Simulation summary

Ta8AlGaGe2 (P422, no. 89), (001) plane strained biaxially by +2.4%
functional: AM05
computed VBM–CBM gap: 0.00 eV

HgZn2CdSSe3 (Cm, no. 8)
functional: HSE06 hybrid DFT
computed VBM–CBM gap: 1.31 eV

Al5NP4 (I-4, no. 82)
functional: RS-DDH
computed VBM–CBM gap: 2.30 eV

gallium monochloride (GaCl) (Cmcm, no. 63), under uniaxial strain of +1.6% in the [001] direction, other dimensions fixed
functional: B1WC
computed VBM–CBM gap: 0.90 eV